With DFT-r2SCAN, we obtain for MnMoSmGe<sub>2</sub> in P4/nmm a theoretical density of 7.93 g/cc, a formation energy ΔE<sub>cp</sub> relative to the most competing phases of 49 meV/atom and a N(E<sub>F</sub>) of 0.40 per eV per atom. With DFT-r2SCAN, we obtain for Ni<sub>5</sub>TiGe in Immm a theoretical density of 8.63 g/cc, a formation energy ΔE<sub>cp</sub> relative to the most competing phases of 27 meV/atom, a cohesive energy E<sub>c</sub> of 4.91 eV per atom and a N(E<sub>F</sub>) of 0.39 per eV per atom. With r2SCAN+U+rVV10, we obtain for W<sub>2</sub>TiO<sub>7</sub> in Pbam a theoretical density of 7.35 g/cc, a formation energy ΔE<sub>cp</sub> relative to the most competing phases of 130 meV/atom and a N(E<sub>F</sub>) of 0.05 per eV per atom. Calculations on FeMn in P4/mmm with DFT-r2SCAN yield a theoretical density of 7.25 g/cc, a formation energy ΔE<sub>cp</sub> relative to the most competing phases of 62 meV/atom, a cohesive energy E<sub>c</sub> of 3.89 eV per atom and a N(E<sub>F</sub>) of 0.42 per eV per atom. With DFT-r2SCAN, we obtain for MnTl<sub>2</sub>F<sub>6</sub> in F-43m a theoretical density of 6.23 g/cc and a cohesive energy E<sub>c</sub> of 3.71 eV per atom. With DFT-r2SCAN, we obtain for hafnium(III) nitride in R-3m a theoretical density of 13.75 g/cc, a formation energy ΔE<sub>cp</sub> relative to the most competing phases of 33 meV/atom, a cohesive energy E<sub>c</sub> of 7.46 eV per atom and a N(E<sub>F</sub>) of 0.31 per eV per atom. As measured, HfN (cubic, Fm-3m) has a cohesive energy of 7.57 eV per atom (atomization energy from thermochemical data at 298 K). As measured, HfN (fcc, Fm-3m) has a density of 13.94 g/cm³. With r2SCAN+rVV10, we obtain for In<sub>2</sub>PtPdRh<sub>2</sub>Sb<sub>2</sub> in P2/m a theoretical density of 10.48 g/cc, a cohesive energy E<sub>c</sub> of 4.66 eV per atom and a N(E<sub>F</sub>) of 0.355 per eV per atom. Calculations on Au<sub>5</sub>NiCaAs<sub>3</sub> in Pmn2<sub>1</sub> with DFT-r2SCAN yield a theoretical density of 11.58 g/cc, a formation energy ΔE<sub>cp</sub> relative to the most competing phases of 65 meV/atom, a cohesive energy E<sub>c</sub> of 3.56 eV per atom and a N(E<sub>F</sub>) of 0.31 per eV per atom. With DFT-r2SCAN, we obtain for CrZnP2 in P63/mmc a theoretical density of 4.94 g/cc, a cohesive energy E<sub>c</sub> of 3.12 eV per atom and a N(E<sub>F</sub>) of 0.325 per eV per atom. Calculations on IrSc<sub>2</sub>SrO<sub>6</sub> in P2<sub>1</sub>/c (NM calculation) with DFT-r2SCAN yield a theoretical density of 6.26 g/cc, a cohesive energy E<sub>c</sub> of 6.18 eV per atom and a N(E<sub>F</sub>) of 0.156 per eV per atom. Calculations on Be<sub>2</sub>Y<sub>2</sub>SiO<sub>7</sub> in P-42<sub>1</sub>m with DFT-r2SCAN yield a theoretical density of 4.42 g/cc, a formation energy ΔE<sub>cp</sub> relative to the most competing phases of -18 meV/atom and a cohesive energy E<sub>c</sub> of 6.81 eV per atom. In experiments on it, the density is 4280 kg/m³, or 4.28 g/cm³. Calculations on Al<sub>3</sub>OsTh<sub>2</sub> in P6<sub>3</sub>/mmc with DFT-r2SCAN yield a theoretical density of 10.04 g/cc, a formation energy ΔE<sub>cp</sub> relative to the most competing phases of 28 meV/atom, a cohesive energy E<sub>c</sub> of 5.64 eV per atom and a N(E<sub>F</sub>) of 0.64 per eV per atom. Calculations on CoPd7Ga4 in P21/m with DFT-r2SCAN yield a theoretical density of 10.43 g/cc, a formation energy ΔE<sub>cp</sub> relative to the most competing phases of 46 meV/atom, a cohesive energy E<sub>c</sub> of 4.28 eV per atom and a N(E<sub>F</sub>) of 0.35 per eV per atom. Calculations on Mn<sub>2</sub>Cr<sub>3</sub> in I4/mmm with r2SCAN+rVV10 yield a theoretical density of 6.46 g/cc, a formation energy ΔE<sub>cp</sub> relative to the most competing phases of 18 meV/atom, a cohesive energy E<sub>c</sub> of 3.62 eV per atom and a N(E<sub>F</sub>) of 0.36 per eV per atom. With DFT-r2SCAN, we obtain for WZn<sub>3</sub>PrN<sub>5</sub> in P1 a theoretical density of 7.19 g/cc and a formation energy ΔE<sub>cp</sub> relative to the most competing phases of 65 meV/atom. With DFT-r2SCAN, we obtain for Cr<sub>2</sub>Ge in P-3m1 a theoretical density of 6.66 g/cc, a formation energy ΔE<sub>cp</sub> relative to the most competing phases of 168 meV/atom and a cohesive energy E<sub>c</sub> of 3.46 eV per atom. With r2SCAN+rVV10, we obtain for Nb<sub>2</sub>ZrO<sub>7</sub> in P2<sub>1</sub>/c a theoretical density of 5.29 g/cc and a cohesive energy E<sub>c</sub> of 7.11 eV per atom. Calculations on Co2Hf2NbN5 in P-3m1 with DFT-r2SCAN yield a theoretical density of 8.32 g/cc, a formation energy ΔE<sub>cp</sub> relative to the most competing phases of 164 meV/atom, a cohesive energy E<sub>c</sub> of 6.25 eV per atom and a N(E<sub>F</sub>) of 0.17 per eV per atom. Calculations on Cu9Ge in P1 with DFT-r2SCAN yield a theoretical density of 9.08 g/cc, a formation energy ΔE<sub>cp</sub> relative to the most competing phases of 9 meV/atom, a cohesive energy E<sub>c</sub> of 3.88 eV per atom and a N(E<sub>F</sub>) of 0.29 per eV per atom. Calculations on GeTaS<sub>4</sub> in Amm2 with r2SCAN+rVV10 yield a theoretical density of 4.79 g/cc, a formation energy ΔE<sub>cp</sub> relative to the most competing phases of 33 meV/atom, a cohesive energy E<sub>c</sub> of 4.89 eV per atom and a N(E<sub>F</sub>) of 0.14 per eV per atom. Calculations on WCuO<sub>3</sub> in P2/c with DFT-r2SCAN yield a theoretical density of 7.32 g/cc, a formation energy ΔE<sub>cp</sub> relative to the most competing phases of 59 meV/atom, a cohesive energy E<sub>c</sub> of 5.87 eV per atom and a N(E<sub>F</sub>) of 0.11 per eV per atom. Calculations on Al<sub>2</sub>GaCuPN<sub>5</sub> in P1 with DFT-r2SCAN yield a theoretical density of 4.66 g/cc, a formation energy ΔE<sub>cp</sub> relative to the most competing phases of 66 meV/atom and a cohesive energy E<sub>c</sub> of 4.99 eV per atom. Calculations on ilmenite SnTiO<sub>3</sub> with DFT-r2SCAN yield a theoretical density of 4.43 g/cc, a formation energy ΔE<sub>cp</sub> relative to the most competing phases of 11 meV/atom and a cohesive energy E<sub>c</sub> of 5.84 eV per atom. Calculations on In<sub>2</sub>BaO<sub>4</sub> in P2<sub>1</sub>/m with DFT-r2SCAN yield a theoretical density of 6.22 g/cc and a cohesive energy E<sub>c</sub> of 4.77 eV per atom. Calculations on KTcO<sub>5</sub>As in P-1 with DFT-r2SCAN yield a theoretical density of 4.67 g/cc and a cohesive energy E<sub>c</sub> of 4.68 eV per atom. With DFT-r2SCAN, we obtain for K2ZrCl3F3 in P-3 a theoretical density of 2.51 g/cc, a formation energy ΔE<sub>cp</sub> relative to the most competing phases of 35 meV/atom and a cohesive energy E<sub>c</sub> of 4.51 eV per atom. Calculations on InYBa<sub>3</sub>Sb<sub>4</sub> in C2 with DFT-r2SCAN yield a theoretical density of 5.03 g/cc, a formation energy ΔE<sub>cp</sub> relative to the most competing phases of 79 meV/atom and a cohesive energy E<sub>c</sub> of 3.64 eV per atom. With DFT-r2SCAN, we obtain for Li4Pt9H27 in P6/mmm a theoretical density of 7.48 g/cc, a formation energy ΔE<sub>cp</sub> relative to the most competing phases of 42 meV/atom, a cohesive energy E<sub>c</sub> of 3.17 eV per atom and a N(E<sub>F</sub>) of 0.13 per eV per atom. Calculations on AgTmKO<sub>2</sub> in P2/m with DFT-r2SCAN yield a theoretical density of 7.23 g/cc, a formation energy ΔE<sub>cp</sub> relative to the most competing phases of 48 meV/atom and a N(E<sub>F</sub>) of 0.05 per eV per atom. With r2SCAN+U+rVV10, we obtain for Cr<sub>2</sub>C<sub>3</sub>O<sub>9</sub> in P-3c1 a theoretical density of 3.46 g/cc. Calculations on PtOs<sub>6</sub>B<sub>7</sub> in P-6m2 with DFT-r2SCAN yield a theoretical density of 16.01 g/cc, a formation energy ΔE<sub>cp</sub> relative to the most competing phases of 66 meV/atom, a cohesive energy E<sub>c</sub> of 7.18 eV per atom and a N(E<sub>F</sub>) of 0.24 per eV per atom. Calculations on Zn<sub>2</sub>NiMnHfGe<sub>4</sub> in P-4m2 with DFT-r2SCAN yield a theoretical density of 8.24 g/cc, a formation energy ΔE<sub>cp</sub> relative to the most competing phases of 149 meV/atom, a cohesive energy E<sub>c</sub> of 3.80 eV per atom and a N(E<sub>F</sub>) of 0.41 per eV per atom.